Calculated properties

Q: What does PBEsol ΔSCF on r²SCAN+rVV10 geometries give for an Al atom (in a molecule with no bond to the surface; bonded to 3 C) of intact adsorbed Al2Me6 on hydroxylated α-Al$_{2}$O$_{3}$(0001) termination with 15.3 μ-OH/nm² (surface coverage 0.73 nm⁻²) (remark: not checked against measurements; partly dissociated, with a bond stretched by over 18%)?
A: The core-level Al 2p3/2 binding-energy shift (relative to Al bonded to 4 C in gaseous Al2Me6) is -2.07 eV.

Q: What does r²SCAN ΔSCF on r²SCAN+rVV10 geometries give for a surface Al atom (bonded to 3 N, and to N of the adsorbate; 0.2 Å above the adsorbate-free surface's top heavy atom) beside the adsorbed product of the step SiH3(NiPr2) → SiH3* + NiPr2* on bare, unpassivated (10$\bar{1}$0) AlN (surface coverage 1.08 nm⁻²) (remark: its lab check passed, but had no case like this; the product may have lower forms)?
A: The Al 2p3/2 core-level shift with respect to the substrate line is 0.71 eV, the initial-state Al 2p3/2 chemical shift referenced to the substrate signal is 0.61 eV and the Al 2p3/2 final-state shift vs. the substrate line is 0.10 eV.